Calculated properties

Formula, Symmetry, Case, Method, Remark, Result
ordered In0.25Al0.75As, P-43m, "Fe_Al defect, ordered alloy", r2SCAN with HSE06 band edges, this method missed its lab check, highest stable charge 0.00 e; lowest stable charge -1 e
ordered In0.25Al0.75P, P-43m, "Ru_Al defect, ordered alloy", HSE06, -, highest stable charge 1 e
ordered Ga0.75Al0.25P, P-43m, "Mn_Al defect, ordered alloy", r2SCAN with HSE06 band edges, this method missed its lab check, highest stable charge 1 e; lowest stable charge -1 e
ordered Mg0.5Zn0.5Se, P-4m2, "Cd_Zn defect, ordered alloy", DD-RSH-CAM, a charge may not be stable; a further charge may be stable, highest stable charge 2 e; lowest stable charge 0.00 e
magnesium aluminum oxide spinel, -, Y_Mg defect, HSE06, a lower state may be missing; a further charge may be stable; this method missed its lab check, highest stable charge 1 e; lowest stable charge 0.00 e
ordered Hf0.5Zr0.5O2, P21, "Pt_Zr defect, ordered alloy", HSE06, the carriers may be the host's own; a charge may not be stable, highest stable charge 3 e
silicon carbodiimide nitride, Aea2, Zn_C defect, HSE06, the carriers may be the host's own; a charge may not be stable, highest stable charge 2 e
ordered GeSe0.75S0.25, P-1, "B_S defect, ordered alloy", HSE06, a charge may not be stable; a further charge may be stable, highest stable charge 3 e
2H-molybdenum ditelluride, P63/mmc, Br_Te defect, r2SCAN+rVV10 with HSE06 band edges, this method missed its lab check, highest stable charge 1 e; lowest stable charge 0.00 e
orthorhombic antimony sulfide, -, "Cr_Sb defect, Wyckoff position 4c, coordinated by 5 S at an average distance of 2.70 Å", DD-RSH-CAM, this method missed its lab check, highest stable charge 0.00 e
rhombohedral yttrium oxyfluoride, -, Ag_i defect, r2SCAN with HSE06 band edges, a lower state may be missing; the carriers may be the host's own; a charge may not be stable; a further charge may be stable, highest stable charge 3 e
ordered AlSb0.125As0.875, F-43m, "Cu_Al defect, ordered-alloy host, Wyckoff position 16e, coordinated by 3 As and 1 Sb (mean bond length 2.49 Å)", r2SCAN with HSE06 band edges, a further charge may be stable; this method missed its lab check, highest stable charge 0.00 e; lowest stable charge -2 e
alpha-quartz GeO2, P3121, Pd on Ge's site, HSE06, a further charge may be stable, highest stable charge 3 e; lowest stable charge -2 e
luzonite Ga0.75Al0.25As, -, "W_i defect, ordered alloy", r2SCAN with HSE06 band edges, a lower state may be missing; a further charge may be stable, highest stable charge 2 e; lowest stable charge 0.00 e
rhombohedral bismuth(III) telluride, R-3m, "P_Te defect, site 6c, coordination 3 Bi + 2 Te, d_mean = 3.36 Å", HSE06, this method missed its lab check, highest stable charge 0.00 e; lowest stable charge -1 e
rock-salt PbSe, Fm-3m, Sn on Se's site, HSE06, a further charge may be stable; this method missed its lab check, highest stable charge 4 e
ordered Ga0.875Al0.125As, F-43m, "Cl_As defect, ordered alloy, 16e site, 4 Ga neighbours at a mean 2.46 Å", HSE06, a further charge may be stable, highest stable charge 2 e; lowest stable charge 0.00 e
LiNbO3-type lithium tantalate, -, Sr_Li defect, r2SCAN with HSE06 band edges, a further charge may be stable; this method missed its lab check, highest stable charge 1 e; lowest stable charge 0.00 e
ordered GeSe0.25S0.75, P-1, "K_Ge defect, ordered-alloy cell, site 2i, S coordination number 3, mean interatomic distance to these S atoms 2.44 Å", r2SCAN+rVV10 with HSE06 band edges, this method missed its lab check, highest stable charge 0.00 e; lowest stable charge -1 e
ceria (cerium dioxide), Fm-3m, Ca_Ce defect, r2SCAN with HSE06 band edges, a further charge may be stable, highest stable charge 1 e; lowest stable charge -2 e
C-type scandia, -, "Ir_Sc defect, Wyckoff 8a site, 6-fold coordinated by O, mean neighbour distance 2.12 Å", r2SCAN with HSE06 band edges, a further charge may be stable, highest stable charge 3 e; lowest stable charge -4 e
yttrium aluminum garnet (Y3Al5O12), -, Cl_i defect, DD-RSH-CAM, a lower state may be missing; a further charge may be stable; the carriers may be the host's own; a charge may not be stable; this method missed its lab check, highest stable charge 5 e
ordered Ga0.25Al0.75P, P-43m, "Cd_Al defect, ordered alloy", HSE06, not checked against measurements, highest stable charge 0.00 e; lowest stable charge -1 e
ordered Mg0.75Cd0.25Te, P-43m, "Sb_Cd defect, ordered alloy", r2SCAN+rVV10 with HSE06 band edges, a charge may not be stable, highest stable charge 2 e
zinc(II) selenide, -, Mn_i defect, HSE06, a lower state may be missing; a further charge may be stable; this method missed its lab check, highest stable charge 2 e; lowest stable charge 0.00 e
Al2SbAs, P-4m2, "Ta on Al's site, an ordered alloy", r2SCAN+rVV10 with HSE06 band edges, a charge may not be stable, highest stable charge 2 e
an adatom of Br on free-standing monolayer 2H-MoSe2, -, -, HSE06, a charge is only barely stable, highest stable charge 1 e; lowest stable charge -1 e
cubic lanthana, Ia-3, F_O defect, DD-RSH-CAM, a further charge may be stable; this method missed its lab check, highest stable charge 1 e; lowest stable charge 0.00 e
MgZnO2, Pmc21, "Co on Zn's site, an ordered alloy", r2SCAN with HSE06 band edges, a further charge may be stable; this method missed its lab check, highest stable charge 2 e; lowest stable charge 0.00 e
in-layer Ti interstitial in free-standing TiS3 monolayer, -, -, dielectric-dependent range-separated hybrid r2SCAN, -, highest stable charge 2 e; lowest stable charge 0.00 e
ordered Ga0.5Al0.5Sb, P-4m2, "Ti_i defect, ordered alloy", r2SCAN+rVV10 with HSE06 band edges, a lower state may be missing; a charge may not be stable; a further charge may be stable, highest stable charge 2 e
ordered Mg0.25Zn0.75Se, P-43m, "Ru_Mg defect, ordered alloy", DD-RSH-CAM, -, highest stable charge 2 e; lowest stable charge -1 e